Calculated properties

When the reaction iPr-dad* → CH3CH(CH3)NCHCH* + CH3CH(CH3)N* on Al-terminated NiAl(100) (iPr-dad: 1,4-diisopropyl-1,4-diazabutadiene) is calculated with rev-vdW-DF2 (remark: this method missed its lab check), the activation barrier from the adsorbed reactant is 0.64 eV and the energy of the transition state relative to the gas-phase reactant is -3.52 eV. We ran rev-vdW-DF2 on Si₂Cl₆(ad) → SiCl₂SiCl₃(ad) + Cl(ad) on Ni/Si-terminated NiSi(111) precovered with PF₃ at 2.6 × 10¹⁴ cm⁻² (simulation cell of 1.16 nm² in the surface plane) (remark: this method missed its lab check on clean surfaces' barriers; the saddle is mainly another motion than the bond's breaking) and found that its activation barrier from the adsorbed reactant is 0.59 eV, its energy of the transition state relative to the gas-phase reactant is 0.13 eV and its energy of the transition state less that on the clean surface, both relative to the gas is 0.26 eV.